Computed values

Na substituting for Hf in C15 HfW2 in Fd-3m (1 in 8) was studied in DFT-r2SCAN, where its electronic density of states near the Fermi level (within about 0.4 eV) equals 0.586 states/eV per atom.
Within DFT-PBEsol, the (100) surface of In2BAs3 in Imm2 (5.9 Å film) is found to have a specific surface energy of 0.5 J/m2.